Q: What does r²SCAN+rVV10 give for the reaction O-H* + MoF6 → O-MoF5* + HF (with that O pulled off the surface) on hydroxylated m-HfO2(-111) (2.3 terminal OH/nm², 2.3 bridging OH/nm²) (1.31 nm² periodic slab model)?
A: The interatomic distance across the newly formed Mo–O bond in the relaxed product is 1.68 Å.

Task: estimate the r²SCAN+rVV10 result for the reaction O-H* + MoCl5 → O-MoCl4* + HCl on GaN(0001) with every outermost Ga atom capped, 75% by OH and 25% by H2O (1.05 nm² periodic slab model) (remark: other bonds change too; the polar slab has an unscreened field; the slab has a lower form).
Answer: interatomic distance across the newly formed Mo–O bond in the relaxed product 1.74 Å

Q: What does r²SCAN+rVV10 give for the reaction O-H* + MoO2(acac)2 → O-MoO2(acac)* + Hacac (MoO2(acac)2 = bis(acetylacetonato)dioxomolybdenum) on hydroxylated ZrO2(-111) in the monoclinic phase, with 4.5 bridging OH/nm² (1.33 nm² periodic slab model)?
A: The interatomic distance across the newly formed Mo–O bond in the relaxed product is 1.79 Å.

Q: What does r²SCAN+rVV10 give for the reaction Mo(CO)6 → Mo(CO)5* + CO on (0001) facet of wurtzite-type ZnO bearing 5.6 bridging hydroxyl (OH) groups per square nanometer (1.08 nm² periodic slab model) (remark: the polar slab has an unscreened field)?
A: The interatomic distance across the newly formed Mo–O bond in the relaxed product is 2.24 Å.